First-principles data

Task: estimate the BLYP result for MnGa<sub>2</sub>Al<sub>6</sub> in P-62m, #189 (+2% strain along the [0001] axis, no transverse cell relaxation) (remark: doubtful).
Answer: density of states within about 0.2 eV of the Fermi level 0.348 states/eV per atom

Task: estimate the r2SCAN result for AgAu<sub>3</sub>In in P-1, #2 (same cell size and shape as AgCu<sub>3</sub>In) (remark: doubtful).
Answer: density of states within about 0.2 eV of the Fermi level 0.225 states/eV per atom